formula	case	method	remark	relaxation volume ΔV$_{rel}$ of the +4 charge state, Fermi energy at the valence band edge [Å^3]	relaxation volume (charge state +4, electron reservoir at the CBM) [Å^3]
4H-SiC	Hf$_{i}$ defect, at the global minimum of its migration energy profile	HSE06	a rival form or path lies close; not checked against measurements	18.8	20.3